Relaxed structures from a DFT study of MoCl5 adsorbed on fluorinated rutile SnO2(110), with 4.7 terminal F and 4.7 bridging F per nm²

They can include metastable forms and reference structures, such as a clean host or a free molecule. Learned potentials proposed many of the starting structures, and made any amorphous part.

A slab (Cl5F24MoO84Sn48, net moment 1 μB), relaxed in r2SCAN+rVV10 with the first 78 atoms held:
162
Lattice="11.7086 0 0 4.0184 10.9974 0 0 0 35" pbc="T T F"
F 2.622 1.834 5.001
F 5.241 3.667 5.001
F 7.865 5.499 5.001
F 10.487 7.33 5.001
F 13.108 9.16 5.001
F 4.019 10.996 5
F 7.162 0.92 5.77
F 9.783 2.751 5.77
F 12.404 4.586 5.769
F 3.317 6.419 5.77
F 5.939 8.251 5.77
F 8.559 10.085 5.769
Sn 11.705 0.003 6.897
Sn 2.618 1.837 6.897
Sn 5.239 3.67 6.898
Sn 7.86 5.502 6.898
Sn 10.481 7.336 6.897
Sn 13.102 9.168 6.897
O 9.626 0.186 7.003
O 4.697 1.655 7.011
O 12.247 2.019 7.004
O 7.318 3.487 7.01
O 3.159 3.853 7.006
O 9.939 5.321 7.011
O 5.781 5.686 7.006
O 12.559 7.154 7.012
O 8.402 7.519 7.005
O 3.473 8.987 7.01
O 11.023 9.352 7.005
O 6.094 10.82 7.011
Sn 5.851 0.004 7.1
Sn 8.472 1.837 7.101
Sn 11.093 3.67 7.098
Sn 13.714 5.503 7.1
Sn 4.627 7.336 7.1
Sn 7.248 9.169 7.099
O 7.161 0.921 8.353
O 9.782 2.755 8.352
O 12.402 4.587 8.352
O 3.316 6.42 8.352
O 5.937 8.254 8.352
O 8.558 10.087 8.352
O 11.704 0.006 8.982
O 2.617 1.838 8.983
O 5.239 3.671 8.984
O 7.86 5.503 8.984
O 10.481 7.336 8.983
O 13.102 9.17 8.983
Sn 1.308 0.92 10.277
Sn 3.929 2.753 10.277
Sn 6.55 4.586 10.278
Sn 9.171 6.419 10.278
Sn 11.792 8.252 10.277
Sn 14.413 10.085 10.277
O 9.217 0.771 10.363
Sn 7.162 0.921 10.416
O 5.106 1.071 10.364
O 11.839 2.604 10.364
Sn 9.783 2.753 10.415
O 7.727 2.903 10.363
O 2.751 4.437 10.364
Sn 12.404 4.586 10.414
O 10.348 4.736 10.364
O 5.373 6.27 10.362
Sn 3.317 6.42 10.415
O 12.969 6.569 10.362
O 7.994 8.103 10.363
Sn 5.938 8.252 10.415
O 3.882 8.402 10.363
O 10.614 9.936 10.362
Sn 8.559 10.085 10.415
O 6.503 10.235 10.362
O 11.706 0.004 11.594
O 2.618 1.837 11.595
O 5.239 3.671 11.595
O 7.86 5.504 11.595
O 10.482 7.336 11.595
O 13.102 9.169 11.594
O 7.16 0.92 12.463
O 9.776 2.748 12.459
O 12.404 4.587 12.453
O 3.324 6.425 12.459
O 5.939 8.254 12.462
O 8.559 10.085 12.462
Sn 11.706 0.005 13.63
Sn 2.618 1.838 13.63
Sn 5.238 3.67 13.631
Sn 7.861 5.503 13.631
Sn 10.482 7.336 13.631
Sn 13.102 9.168 13.63
O 9.649 0.153 13.707
O 4.672 1.689 13.707
O 12.27 1.989 13.697
O 7.294 3.521 13.707
O 3.182 3.821 13.697
O 9.918 5.352 13.697
O 5.805 5.653 13.708
O 12.538 7.185 13.697
O 8.427 7.484 13.707
O 3.45 9.02 13.707
O 11.047 9.316 13.707
O 6.071 10.855 13.707
Sn 5.85 0.003 13.776
Sn 8.468 1.834 13.778
Sn 11.09 3.668 13.751
Sn 13.719 5.506 13.751
Sn 4.631 7.339 13.778
Sn 7.25 9.17 13.776
O 7.16 0.919 15.082
O 9.791 2.759 15.077
O 12.404 4.587 15.055
O 3.308 6.414 15.077
O 5.939 8.254 15.082
O 8.559 10.085 15.083
O 11.702 0.022 15.708
O 2.607 1.854 15.711
O 5.224 3.68 15.709
O 7.876 5.493 15.709
O 10.493 7.319 15.711
O 13.107 9.151 15.708
Sn 6.55 4.586 16.949
Sn 14.414 10.085 16.947
Sn 1.311 0.92 16.958
Sn 3.929 2.751 16.96
Sn 9.171 6.422 16.96
Sn 11.79 8.253 16.958
O 9.24 0.737 17.059
O 5.082 1.103 17.069
O 11.871 2.589 17.109
Sn 9.776 2.749 17.145
O 7.702 2.935 17.059
O 2.754 4.402 17.107
Sn 12.404 4.586 17.1
O 10.346 4.771 17.108
O 5.398 6.238 17.059
Sn 3.324 6.424 17.145
O 12.938 6.584 17.109
O 8.018 8.069 17.068
O 3.86 8.436 17.059
O 10.638 9.901 17.068
O 6.48 10.27 17.069
Sn 7.159 0.918 17.162
Sn 5.941 8.254 17.162
Sn 8.559 10.085 17.163
F 11.701 0.012 18.294
F 2.616 1.841 18.304
F 5.234 3.676 18.295
F 7.865 5.496 18.295
F 10.484 7.333 18.304
F 13.107 9.161 18.294
F 7.171 0.922 19.065
F 9.76 2.74 19.051
F 12.408 4.585 19.102
F 3.341 6.431 19.051
F 5.93 8.25 19.065
F 8.56 10.084 19.066
Cl 12.058 2.39 20.946
Cl 12.729 6.809 20.919
Cl 2.932 4.244 21.118
Cl 10.147 4.96 21.087
Mo 12.392 4.602 21.288
Cl 12.38 4.616 23.502

A slab (Cl5F24MoO84Sn48, net moment 1 μB), relaxed in r2SCAN+rVV10 with the first 78 atoms held:
162
Lattice="11.7086 0 0 4.0184 10.9974 0 0 0 35" pbc="T T F"
F 2.622 1.834 5.001
F 5.241 3.667 5.001
F 7.865 5.499 5.001
F 10.487 7.33 5.001
F 13.108 9.16 5.001
F 4.019 10.996 5
F 7.162 0.92 5.77
F 9.783 2.751 5.77
F 12.404 4.586 5.769
F 3.317 6.419 5.77
F 5.939 8.251 5.77
F 8.559 10.085 5.769
Sn 11.705 0.003 6.897
Sn 2.618 1.837 6.897
Sn 5.239 3.67 6.898
Sn 7.86 5.502 6.898
Sn 10.481 7.336 6.897
Sn 13.102 9.168 6.897
O 9.626 0.186 7.003
O 4.697 1.655 7.011
O 12.247 2.019 7.004
O 7.318 3.487 7.01
O 3.159 3.853 7.006
O 9.939 5.321 7.011
O 5.781 5.686 7.006
O 12.559 7.154 7.012
O 8.402 7.519 7.005
O 3.473 8.987 7.01
O 11.023 9.352 7.005
O 6.094 10.82 7.011
Sn 5.851 0.004 7.1
Sn 8.472 1.837 7.101
Sn 11.093 3.67 7.098
Sn 13.714 5.503 7.1
Sn 4.627 7.336 7.1
Sn 7.248 9.169 7.099
O 7.161 0.921 8.353
O 9.782 2.755 8.352
O 12.402 4.587 8.352
O 3.316 6.42 8.352
O 5.937 8.254 8.352
O 8.558 10.087 8.352
O 11.704 0.006 8.982
O 2.617 1.838 8.983
O 5.239 3.671 8.984
O 7.86 5.503 8.984
O 10.481 7.336 8.983
O 13.102 9.17 8.983
Sn 1.308 0.92 10.277
Sn 3.929 2.753 10.277
Sn 6.55 4.586 10.278
Sn 9.171 6.419 10.278
Sn 11.792 8.252 10.277
Sn 14.413 10.085 10.277
O 9.217 0.771 10.363
Sn 7.162 0.921 10.416
O 5.106 1.071 10.364
O 11.839 2.604 10.364
Sn 9.783 2.753 10.415
O 7.727 2.903 10.363
O 2.751 4.437 10.364
Sn 12.404 4.586 10.414
O 10.348 4.736 10.364
O 5.373 6.27 10.362
Sn 3.317 6.42 10.415
O 12.969 6.569 10.362
O 7.994 8.103 10.363
Sn 5.938 8.252 10.415
O 3.882 8.402 10.363
O 10.614 9.936 10.362
Sn 8.559 10.085 10.415
O 6.503 10.235 10.362
O 11.706 0.004 11.594
O 2.618 1.837 11.595
O 5.239 3.671 11.595
O 7.86 5.504 11.595
O 10.482 7.336 11.595
O 13.102 9.169 11.594
O 7.161 0.921 12.458
O 9.783 2.754 12.458
O 12.404 4.587 12.459
O 3.316 6.42 12.459
O 5.937 8.254 12.458
O 8.558 10.087 12.458
Sn 11.704 0.004 13.629
Sn 2.618 1.839 13.628
Sn 5.239 3.671 13.63
Sn 7.86 5.504 13.63
Sn 10.482 7.336 13.63
Sn 13.102 9.169 13.631
O 9.649 0.154 13.694
O 4.674 1.689 13.696
O 12.27 1.986 13.696
O 7.295 3.522 13.695
O 3.184 3.821 13.695
O 9.916 5.354 13.697
O 5.804 5.653 13.695
O 12.537 7.187 13.697
O 8.426 7.486 13.694
O 3.449 9.02 13.696
O 11.047 9.319 13.695
O 6.07 10.854 13.7
Sn 5.851 0.005 13.773
Sn 8.472 1.838 13.77
Sn 11.095 3.671 13.772
Sn 13.714 5.503 13.774
Sn 4.626 7.336 13.771
Sn 7.249 9.17 13.771
O 7.165 0.919 15.073
O 9.785 2.751 15.073
O 12.406 4.584 15.077
O 3.314 6.423 15.077
O 5.936 8.252 15.07
O 8.559 10.085 15.073
O 11.696 0.006 15.702
O 2.616 1.847 15.698
O 5.239 3.674 15.7
O 7.861 5.505 15.701
O 10.484 7.336 15.701
O 13.102 9.169 15.704
Sn 1.308 0.921 16.934
Sn 3.929 2.757 16.947
Sn 6.55 4.589 16.948
Sn 9.171 6.421 16.948
O 5.077 1.104 17.046
Sn 11.79 8.252 16.951
Sn 14.408 10.085 16.954
O 9.237 0.74 17.083
O 11.859 2.568 17.067
O 7.705 2.939 17.053
O 2.776 4.408 17.071
O 10.329 4.771 17.062
O 5.393 6.238 17.059
O 12.944 6.599 17.074
O 8.019 8.072 17.052
Sn 5.942 8.251 17.144
O 3.862 8.44 17.071
O 10.639 9.906 17.068
O 6.477 10.267 17.056
Sn 7.156 0.926 17.15
Sn 9.78 2.757 17.15
Sn 12.405 4.585 17.158
Sn 3.316 6.423 17.159
Sn 8.558 10.087 17.155
F 0.006 0.004 18.288
F 2.616 1.835 18.283
F 5.241 3.671 18.286
F 7.86 5.505 18.285
F 10.479 7.336 18.288
F 13.102 9.16 18.293
F 7.11 0.961 19.054
F 9.779 2.784 19.059
F 12.414 4.545 19.066
F 3.323 6.449 19.067
F 5.973 8.233 19.05
F 8.542 10.097 19.058
Cl 9.408 0.278 20.826
Cl 12.202 1.894 20.863
Cl 3.955 9.065 21.013
Mo 11.42 0.096 21.876
Cl 5.682 10.788 23.039
Cl 10.36 0.367 23.826

A slab (Cl5F24MoO84Sn48, net moment 1 μB), relaxed in r2SCAN+rVV10 with the first 78 atoms held:
162
Lattice="11.7086 0 0 4.0184 10.9974 0 0 0 35" pbc="T T F"
F 2.622 1.834 5.001
F 5.241 3.667 5.001
F 7.865 5.499 5.001
F 10.487 7.33 5.001
F 13.108 9.16 5.001
F 4.019 10.996 5
F 7.162 0.92 5.77
F 9.783 2.751 5.77
F 12.404 4.586 5.769
F 3.317 6.419 5.77
F 5.939 8.251 5.77
F 8.559 10.085 5.769
Sn 11.705 0.003 6.897
Sn 2.618 1.837 6.897
Sn 5.239 3.67 6.898
Sn 7.86 5.502 6.898
Sn 10.481 7.336 6.897
Sn 13.102 9.168 6.897
O 9.626 0.186 7.003
O 4.697 1.655 7.011
O 12.247 2.019 7.004
O 7.318 3.487 7.01
O 3.159 3.853 7.006
O 9.939 5.321 7.011
O 5.781 5.686 7.006
O 12.559 7.154 7.012
O 8.402 7.519 7.005
O 3.473 8.987 7.01
O 11.023 9.352 7.005
O 6.094 10.82 7.011
Sn 5.851 0.004 7.1
Sn 8.472 1.837 7.101
Sn 11.093 3.67 7.098
Sn 13.714 5.503 7.1
Sn 4.627 7.336 7.1
Sn 7.248 9.169 7.099
O 7.161 0.921 8.353
O 9.782 2.755 8.352
O 12.402 4.587 8.352
O 3.316 6.42 8.352
O 5.937 8.254 8.352
O 8.558 10.087 8.352
O 11.704 0.006 8.982
O 2.617 1.838 8.983
O 5.239 3.671 8.984
O 7.86 5.503 8.984
O 10.481 7.336 8.983
O 13.102 9.17 8.983
Sn 1.308 0.92 10.277
Sn 3.929 2.753 10.277
Sn 6.55 4.586 10.278
Sn 9.171 6.419 10.278
Sn 11.792 8.252 10.277
Sn 14.413 10.085 10.277
O 9.217 0.771 10.363
Sn 7.162 0.921 10.416
O 5.106 1.071 10.364
O 11.839 2.604 10.364
Sn 9.783 2.753 10.415
O 7.727 2.903 10.363
O 2.751 4.437 10.364
Sn 12.404 4.586 10.414
O 10.348 4.736 10.364
O 5.373 6.27 10.362
Sn 3.317 6.42 10.415
O 12.969 6.569 10.362
O 7.994 8.103 10.363
Sn 5.938 8.252 10.415
O 3.882 8.402 10.363
O 10.614 9.936 10.362
Sn 8.559 10.085 10.415
O 6.503 10.235 10.362
O 11.706 0.004 11.594
O 2.618 1.837 11.595
O 5.239 3.671 11.595
O 7.86 5.504 11.595
O 10.482 7.336 11.595
O 13.102 9.169 11.594
O 7.165 0.917 12.46
O 9.786 2.75 12.46
O 12.406 4.584 12.458
O 3.319 6.417 12.458
O 5.939 8.249 12.458
O 8.562 10.081 12.459
Sn 11.707 0.003 13.628
Sn 2.62 1.835 13.63
Sn 5.241 3.668 13.63
Sn 7.862 5.5 13.629
Sn 10.483 7.334 13.628
Sn 13.104 9.167 13.628
O 9.65 0.153 13.7
O 4.676 1.685 13.689
O 12.272 1.985 13.704
O 7.297 3.518 13.69
O 3.185 3.817 13.702
O 9.917 5.352 13.691
O 5.806 5.65 13.702
O 12.538 7.186 13.693
O 8.427 7.484 13.703
O 3.451 9.019 13.693
O 11.048 9.318 13.7
O 6.072 10.851 13.691
Sn 5.853 0.004 13.771
Sn 8.473 1.836 13.772
Sn 11.094 3.669 13.773
Sn 13.716 5.501 13.772
Sn 4.628 7.334 13.773
Sn 7.249 9.167 13.771
O 7.157 0.928 15.082
O 9.774 2.759 15.079
O 12.401 4.588 15.074
O 3.316 6.42 15.073
O 5.937 8.257 15.074
O 8.556 10.095 15.075
O 2.636 1.817 15.702
O 5.254 3.647 15.7
O 7.874 5.479 15.701
O 10.486 7.33 15.699
O 13.106 9.165 15.698
O 4.02 10.996 15.699
Sn 1.31 0.916 16.948
Sn 6.552 4.586 16.948
Sn 9.176 6.416 16.946
Sn 11.8 8.242 16.942
Sn 14.421 10.076 16.942
O 11.865 2.566 17.049
Sn 3.929 2.75 16.953
O 2.774 4.399 17.043
O 5.401 6.236 17.041
O 8.02 8.065 17.044
O 10.643 9.9 17.044
O 9.24 0.733 17.05
O 5.102 1.101 17.111
O 7.696 2.918 17.119
O 10.329 4.765 17.068
O 12.952 6.596 17.062
O 3.863 8.428 17.063
Sn 8.557 10.075 17.148
O 6.484 10.263 17.068
Sn 7.166 0.91 17.159
Sn 9.792 2.752 17.155
Sn 12.409 4.582 17.155
Sn 3.322 6.411 17.154
Sn 5.94 8.247 17.155
F 11.701 0.003 18.283
F 2.61 1.836 18.283
F 5.214 3.708 18.265
F 7.866 5.51 18.28
F 10.484 7.342 18.282
F 13.107 9.162 18.281
F 9.796 2.734 19.06
F 12.414 4.569 19.057
F 3.333 6.398 19.055
F 5.956 8.238 19.056
F 8.585 10.061 19.053
Cl 7.385 0.656 19.554
F 4.788 1.922 20.124
Cl 6.791 3.892 20.8
Mo 5.968 1.878 21.539
Cl 9.185 10.803 22.038
Cl 7.92 1.441 22.563
Cl 4.807 2.832 23.172
